With RPBE, we obtain for an adsorbed manganese cluster of 6 atoms on the clean Ti-terminated TiN(111) surface (lowest-energy geometry found, no chemical reaction with the support) (remark: the same calculation in r2SCAN+rVV10 missed its lab check; a larger cell may hold a lower, longer shape; the program warned about an electronic state; the slab's magnetism may be an artefact) a binding energy per atom against isolated adatoms (positive if bound) of 0.32 eV and an energy to detach one atom as an isolated adatom of 0.88 eV.
With r²SCAN+rVV10, we obtain for Au_3 cluster on bare TaN(100) with a distorted cubic structure of the substrate (lowest-energy geometry found, no chemical reaction with the support) (remark: this method missed its lab check; the slab's magnetism may be an artefact; a soft, vacancy-free slab, unlike the real crystal) a binding energy per atom against isolated adatoms (positive if bound) of 0.19 eV, an energy to detach one atom as an isolated adatom of 0.32 eV, an energy per atom relative to the bulk metal of 0.37 eV and a binding energy per atom against free atoms (positive if bound) of 3.45 eV.
With DFT (PBEsol), we obtain for an adsorbed tungsten cluster of 5 atoms on clean GaN(10$\bar{1}$0) (lowest-energy geometry found, no chemical reaction with the support) (remark: the same calculation in r2SCAN+rVV10 missed its lab check; a larger cell may hold a lower, longer shape; rests on an intact structure that is metastable against reacting with the surface) a binding energy per atom against isolated adatoms (positive if bound) of 1.52 eV, an energy to detach one atom as an isolated adatom of 2.34 eV, an energy per atom relative to the bulk metal of 2.69 eV, a binding energy per atom against free atoms (positive if bound) of 6.45 eV and an energy to split into adsorbed clusters of 3 and 2 atoms of 2.95 eV.
With RPBE, we obtain for a 2-atom W cluster on Al(111) (lowest form found, including any reaction with the surface) (remark: the same calculation in r2SCAN+rVV10 missed its lab check; includes a reaction with the surface) a binding energy per atom against isolated adatoms (positive if bound) of 1.25 eV, an energy to detach one atom as an isolated adatom of 2.50 eV, an energy per atom relative to the bulk metal of 2.79 eV and a binding energy per atom against free atoms (positive if bound) of 4.87 eV.
With rev-vdW-DF2, we obtain for a 6-atom silver nucleus on the clean monoclinic HfO$_2$($\bar{1}$11) surface (lowest-energy geometry found, no chemical reaction with the support) (remark: the same calculation in r2SCAN+rVV10 missed its lab check) a binding energy per atom against isolated adatoms (positive if bound) of 1.13 eV, an energy to detach one atom as an isolated adatom of 1.75 eV, an energy per atom relative to the bulk metal of 0.95 eV, a binding energy per atom against free atoms (positive if bound) of 1.82 eV, an energy to split into adsorbed clusters of 4 and 2 atoms of 0.91 eV and an energy to split into adsorbed clusters of 3 and 3 atoms of 1.85 eV.
Calculations on Au_2 cluster adsorbed on Cu(100) (lowest-energy geometry found, no chemical reaction with the support) with DFT (PBEsol) (remark: the same calculation in r2SCAN+rVV10 missed its lab check) yield a binding energy per atom against isolated adatoms (positive if bound) of 0.09 eV, an energy to detach one atom as an isolated adatom of 0.18 eV, an energy per atom relative to the bulk metal of -0.01 eV and a binding energy per atom against free atoms (positive if bound) of 3.74 eV.
With DFT (PBEsol), we obtain for a 4-atom Rh cluster on monolayer h-BN (lowest form found, unreacted with the surface) (remark: the same calculation in r2SCAN+rVV10 missed its lab check) a binding energy per atom against isolated adatoms (positive if bound) of 1.96 eV, an energy to detach one atom as an isolated adatom of 3.61 eV, an energy per atom relative to the bulk metal of 3.02 eV, a binding energy per atom against free atoms (positive if bound) of 3.65 eV and an energy to split into adsorbed clusters of 2 and 2 atoms of 4.01 eV.
Calculations on W_4 cluster adsorbed on Ta(110) (lowest-energy geometry found, no chemical reaction with the support) with r²SCAN+rVV10 (remark: this method missed its lab check) yield a binding energy per atom against isolated adatoms (positive if bound) of 0.64 eV, an energy to detach one atom as an isolated adatom of 1.13 eV, an energy per atom relative to the bulk metal of 1.22 eV, a binding energy per atom against free atoms (positive if bound) of 7.13 eV and an energy to split into adsorbed clusters of 2 and 2 atoms of 1.56 eV.
Calculations on W_6 cluster adsorbed on Mo(110) (lowest-energy geometry found, no chemical reaction with the support) with DFT (PBEsol) (remark: the same calculation in r2SCAN+rVV10 missed its lab check) yield a binding energy per atom against isolated adatoms (positive if bound) of 0.74 eV, an energy to detach one atom as an isolated adatom of 1.39 eV, an energy per atom relative to the bulk metal of 1.06 eV, a binding energy per atom against free atoms (positive if bound) of 8.08 eV, an energy to split into adsorbed clusters of 4 and 2 atoms of 1.43 eV and an energy to split into adsorbed clusters of 3 and 3 atoms of 2.01 eV.
With RPBE, we obtain for an adsorbed tungsten cluster of 5 atoms on clean TaC(100) (lowest-energy geometry found, no chemical reaction with the support) (remark: the same calculation in r2SCAN+rVV10 missed its lab check) a binding energy per atom against isolated adatoms (positive if bound) of 2.05 eV, an energy to detach one atom as an isolated adatom of 2.39 eV, an energy per atom relative to the bulk metal of 1.73 eV, a binding energy per atom against free atoms (positive if bound) of 5.92 eV and an energy to split into adsorbed clusters of 3 and 2 atoms of 3.52 eV.
With RPBE, we obtain for Mo_5 cluster adsorbed on Ru(0001) (lowest-energy geometry found, no chemical reaction with the support) (remark: the same calculation in r2SCAN+rVV10 missed its lab check) a binding energy per atom against isolated adatoms (positive if bound) of 0.07 eV, an energy to detach one atom as an isolated adatom of 0.30 eV, an energy per atom relative to the bulk metal of 0.79 eV, a binding energy per atom against free atoms (positive if bound) of 4.86 eV and an energy to split into adsorbed clusters of 3 and 2 atoms of 0.50 eV.
Calculations on a cluster of 2 Ni atoms on a single layer of 1T-SnS$_2$ (lowest-energy structure found, surface reactions included) with rev-vdW-DF2 (remark: the same calculation in r2SCAN+rVV10 missed its lab check; an atom lies within the surface; it reacts with the surface, and a lower structure may well be missing) yield a binding energy per atom against isolated adatoms (positive if bound) of -0.19 eV and an energy per atom relative to the bulk metal of 0.41 eV.
Calculations on Ru_5 cluster on monolayer WSe$_2$ (lowest-energy geometry found, no chemical reaction with the support) with r²SCAN+rVV10 (remark: this method missed its lab check) yield a binding energy per atom against isolated adatoms (positive if bound) of 1.44 eV, an energy to detach one atom as an isolated adatom of 2.26 eV, an energy per atom relative to the bulk metal of 3.06 eV and a binding energy per atom against free atoms (positive if bound) of 3.61 eV.
With DFT (PBEsol), we obtain for a 2-atom Co cluster on bare Ge(100), with buckled dimers (p(2×2)) (lowest form found, including any reaction with the surface) (remark: the same calculation in r2SCAN+rVV10 missed its lab check; an atom lies within the surface; it reacts with the surface, and a lower structure may well be missing) a binding energy per atom against isolated adatoms (positive if bound) of 0.70 eV, an energy per atom relative to the bulk metal of 0.35 eV and a binding energy per atom against free atoms (positive if bound) of 5.47 eV.
Calculations on an adsorbed Ir cluster of 3 atoms on alpha-cristobalite SiO$_2$ (101) having 4.9 Si-H sites per nm² (lowest-energy structure found, surface reactions included) with r²SCAN+rVV10 (remark: this method missed its lab check; may include a change of the surface itself; it reacts with the surface, and a lower structure may well be missing) yield a binding energy per atom against isolated adatoms (positive if bound) of 1.50 eV.
With r²SCAN+rVV10, we obtain for a 3-atom Mn cluster on monolayer MoS2 (lowest form found, unreacted with the surface) (remark: this method missed its lab check; rests on an intact structure that is metastable against reacting with the surface; its magnetic state differs between methods) a binding energy per atom against isolated adatoms (positive if bound) of 0.60 eV, an energy to detach one atom as an isolated adatom of 1.11 eV and a binding energy per atom against free atoms (positive if bound) of 1.65 eV.
Calculations on Pt_4 cluster on monolayer WS$_2$ (lowest-energy geometry found, no chemical reaction with the support) with HSE06+D3(BJ)//r²SCAN+rVV10 (remark: the same calculation in r2SCAN+rVV10 missed its lab check) yield a binding energy per atom against isolated adatoms (positive if bound) of 0.95 eV, a binding energy per atom against free atoms (positive if bound) of 3.67 eV and an energy to split into adsorbed clusters of 2 and 2 atoms of 2.99 eV.
With r²SCAN+rVV10, we obtain for Ni_6 cluster adsorbed on Co(0001) (lowest-energy geometry found, no chemical reaction with the support) (remark: this method missed its lab check) a binding energy per atom against isolated adatoms (positive if bound) of 0.59 eV, an energy to detach one atom as an isolated adatom of 0.87 eV, an energy per atom relative to the bulk metal of 0.48 eV, a binding energy per atom against free atoms (positive if bound) of 4.37 eV, an energy to split into adsorbed clusters of 4 and 2 atoms of 1.35 eV and an energy to split into adsorbed clusters of 3 and 3 atoms of 1.03 eV.
Calculations on an adsorbed platinum cluster of 3 atoms on graphene (lowest-energy geometry found, no chemical reaction with the support) with DFT (PBEsol) (remark: the same calculation in r2SCAN+rVV10 missed its lab check) yield a binding energy per atom against isolated adatoms (positive if bound) of 1.35 eV, an energy to detach one atom as an isolated adatom of 2.74 eV and an energy per atom relative to the bulk metal of 2.95 eV.
Calculations on a 6-atom Au cluster on Rh(111) (lowest form found, unreacted with the surface) with RPBE (remark: the same calculation in r2SCAN+rVV10 missed its lab check; a larger cell may hold a lower, longer shape) yield a binding energy per atom against isolated adatoms (positive if bound) of 0.13 eV, an energy to detach one atom as an isolated adatom of 0.27 eV, an energy per atom relative to the bulk metal of -0.12 eV, a binding energy per atom against free atoms (positive if bound) of 2.58 eV, an energy to split into adsorbed clusters of 4 and 2 atoms of 0.43 eV and an energy to split into adsorbed clusters of 3 and 3 atoms of 0.26 eV.
Calculations on a 2-atom Sn cluster on the bare α-Al$_2$O$_3$(0001) surface (lowest-energy geometry found, no chemical reaction with the support) with r²SCAN+rVV10 (remark: this method missed its lab check) yield a binding energy per atom against isolated adatoms (positive if bound) of 0.55 eV, an energy to detach one atom as an isolated adatom of 1.10 eV and a binding energy per atom against free atoms (positive if bound) of 2.47 eV.
Calculations on a 2-atom Pt nanocluster on the Si(100)-(2×1) surface whose dimer atoms are each terminated by one H (lowest-energy structure found, surface reactions included) with r²SCAN+rVV10 (remark: this method missed its lab check; it reacts with the surface, and a lower structure may well be missing) yield a binding energy per atom against isolated adatoms (positive if bound) of 0.35 eV, an energy per atom relative to the bulk metal of 0.73 eV and a binding energy per atom against free atoms (positive if bound) of 5.38 eV.
With r²SCAN+rVV10, we obtain for a 6-atom aluminum cluster supported on bare β-Si$_3$N$_4$(0001) (lowest-energy geometry found, no chemical reaction with the support) (remark: this method missed its lab check; the program warned about an electronic state; the surface is metastable, as it has a lower form; the flat form isn't level) a binding energy per atom against isolated adatoms (positive if bound) of -0.66 eV and an energy to detach one atom as an isolated adatom of -0.58 eV.
Calculations on Cu2 supported on 4H-SiC(0001) with one H bonded to every surface Si atom (lowest-energy geometry found, no chemical reaction with the support) with HSE06+D3(BJ)//r²SCAN+rVV10 (remark: the same calculation in r2SCAN+rVV10 missed its lab check; rests on an intact structure that is metastable against reacting with the surface) yield a binding energy per atom against isolated adatoms (positive if bound) of 0.92 eV, an energy to detach one atom as an isolated adatom of 1.85 eV and a binding energy per atom against free atoms (positive if bound) of 1.38 eV.
Calculations on an adsorbed molybdenum cluster of 5 atoms on clean TiC(100) (lowest-energy geometry found, no chemical reaction with the support) with DFT (PBEsol) (remark: the same calculation in r2SCAN+rVV10 missed its lab check) yield a binding energy per atom against isolated adatoms (positive if bound) of 1.13 eV, an energy to detach one atom as an isolated adatom of 0.73 eV, an energy per atom relative to the bulk metal of 1.55 eV and a binding energy per atom against free atoms (positive if bound) of 5.57 eV.
With HSE06+D3(BJ)//r²SCAN+rVV10, we obtain for Ir_2 cluster on monolayer MoSe$_2$ (lowest-energy geometry found, no chemical reaction with the support) (remark: the same calculation in r2SCAN+rVV10 missed its lab check; rests on an intact structure that is metastable against reacting with the surface; the flat form isn't level) a binding energy per atom against isolated adatoms (positive if bound) of 0.32 eV, an energy to detach one atom as an isolated adatom of 0.64 eV and a binding energy per atom against free atoms (positive if bound) of 3.17 eV.
With r²SCAN+rVV10, we obtain for Ag_4 cluster adsorbed on Ir(111) (lowest-energy geometry found, no chemical reaction with the support) (remark: this method missed its lab check) a binding energy per atom against isolated adatoms (positive if bound) of 0.13 eV, an energy to detach one atom as an isolated adatom of 0.20 eV, an energy per atom relative to the bulk metal of 0.08 eV, a binding energy per atom against free atoms (positive if bound) of 3.09 eV and an energy to split into adsorbed clusters of 2 and 2 atoms of 0.35 eV.
With r²SCAN+rVV10, we obtain for a 2-atom gold cluster supported on bare β-Mo$_2$N(001) (lowest-energy geometry found, no chemical reaction with the support) (remark: this method missed its lab check; the slab's magnetism may be an artefact) a binding energy per atom against isolated adatoms (positive if bound) of -0.88 eV, an energy to detach one atom as an isolated adatom of -1.76 eV, an energy per atom relative to the bulk metal of 0.72 eV and a binding energy per atom against free atoms (positive if bound) of 3.10 eV.
With r²SCAN+rVV10, we obtain for a 6-atom Ir cluster on bare MgO(100) (lowest form found, unreacted with the surface) (remark: this method missed its lab check; the program warned about an electronic state) a binding energy per atom against isolated adatoms (positive if bound) of 2.74 eV, an energy per atom relative to the bulk metal of 2.76 eV, a binding energy per atom against free atoms (positive if bound) of 4.82 eV, an energy to split into adsorbed clusters of 4 and 2 atoms of 4.89 eV and an energy to split into adsorbed clusters of 3 and 3 atoms of 4.61 eV.
With RPBE, we obtain for a 3-atom Ta cluster on bare RuO2(110) (lowest form found, including any reaction with the surface) (remark: the same calculation in r2SCAN+rVV10 missed its lab check; an atom lies within the surface; it reacts with the surface, and a lower structure may well be missing; the slab's magnetism may be an artefact) a binding energy per atom against isolated adatoms (positive if bound) of -0.03 eV, an energy per atom relative to the bulk metal of -2.90 eV and a binding energy per atom against free atoms (positive if bound) of 10.37 eV.
With rev-vdW-DF2, we obtain for W_3 cluster on monolayer MoTe$_2$ (lowest-energy geometry found, no chemical reaction with the support) (remark: the same calculation in r2SCAN+rVV10 missed its lab check; an atom lies within the surface; includes the cost of raising sunken adatoms to the surface; rests on an intact structure that is metastable against reacting with the surface; the flat form isn't level) a binding energy per atom against isolated adatoms (positive if bound) of -0.89 eV and an energy to detach one atom as an isolated adatom of 0.82 eV.
With RPBE, we obtain for Ir_3 cluster adsorbed on Pt(111) (lowest-energy geometry found, no chemical reaction with the support) (remark: the same calculation in r2SCAN+rVV10 missed its lab check) a binding energy per atom against isolated adatoms (positive if bound) of 0.68 eV, an energy to detach one atom as an isolated adatom of 1.17 eV, an energy per atom relative to the bulk metal of 1.54 eV and a binding energy per atom against free atoms (positive if bound) of 4.99 eV.